When the band of the C-C stretch of CH3 bonded to C (mixed with the rock of CH3 bonded to C; the higher in wavenumber of 2 such; 2 modes per cell) at the reacting site after the step O-H* + SiMe3(NEt2) → O-SiMe2(NEt2)* + CH4 on a-SiO$_{2}$ with 4.1 surface OH sites per nm² (1.5 nm² supercell) is calculated with r2SCAN+rVV10 (remark: such values missed their lab check in r2SCAN+rVV10; one small patch, and a learned potential made the glass; the product may have lower forms), the lowest harmonic frequency in the band is 1036 1/cm and the harmonic vibrational frequency of the band's highest mode is 1069 1/cm.